First-principles data

At the DFT (PBE) level, a (0001)-oriented C40 TaSi2 surface (P6_422) (4.4 Å thick film) (remark: doubtful: it includes the strain energy of another functional's geometry) shows an E_surf of 2.2 J/m².

At the PET-MAD-S 1.6 (machine-learned potential) level, the (10-10) surface of delta-AuSn (P63/mmc) (3.8 Å film) shows an E_surf of 0.6 J/m².

According to DFT (PBE), a (001)-oriented MnP-type NiSi surface (Pnma) (5.6 Å thick film) has an E_surf of 1.8 J/m².

According to PET-OMAD-S (machine-learned potential), a (11-20) slab of gallium aluminum oxide GaAlO3 (R3c) (9.8 Å thick film) has an E_surf of 1.7 J/m².

At the DFT (PBEsol) level, a (010)-oriented FeB-type ZrSi surface (5.7 Å thick film) shows an E_surf of 2.0 J/m².

According to DFT (PBEsol), the (110) surface of HgTe (F-43m) (6.9 Å film) has an E_surf of 0.2 J/m².

At the r2SCAN+rVV10 level, a (0001) slab of akimotoite (MgSiO3) (R-3) (9.1 Å thick film) (remark: doubtful: it includes the strain energy of another functional's geometry) shows an E_surf of 1.3 J/m².

According to MACE-MPA-0 (machine-learned potential), a (001) slab of ruthenium palladium nickel germanide RuPd2NiGe2 (P-4m2) (6.4 Å thick film) has an E_surf of 1.1 J/m².

At the PET-MAD-S 1.6 (machine-learned potential) level, a (10-10)-oriented epsilon-TaN surface (P-62m) (6.0 Å thick film) shows an E_surf of 3.4 J/m².

According to DFT (PBE), the (11-20) surface of Ti4CN3 (R-3m) (4.5 Å film) has an E_surf of 3.0 J/m².

According to DFT (PBE), the (11-20) surface of Ti4SiPd (P-6m2) (6.7 Å film) has an E_surf of 1.9 J/m².

At the rev-vdW-DF2 level, a (111) slab of iridium phosphide Ir2P (Fm-3m) (6.5 Å thick film) (remark: doubtful: it includes the strain energy of another functional's geometry) shows an E_surf of 2.2 J/m².

According to MACE-MPA-0 (machine-learned potential), a (111)-oriented fluorite-type CoSi2 surface (Fm-3m) (12.2 Å thick film) has an E_surf of 1.5 J/m².

At the DFT (PBEsol) level, a (11-20)-oriented CuPt-type PtAg surface (8.3 Å thick film) shows an E_surf of 1.9 J/m².

According to MS2, a (0001)-oriented intermetallic Li3Ga2 surface (R-3m) (18.4 Å thick film) (remark: doubtful: it includes the strain energy of another functional's geometry) has an E_surf of 2.0 J/m².

At the r2SCAN meta-GGA level, a (11-20)-oriented Al1 B1 N2 surface (P3m1) (10.0 Å thick film) (remark: doubtful: it includes the strain energy of another functional's geometry) shows an E_surf of 1.1 J/m².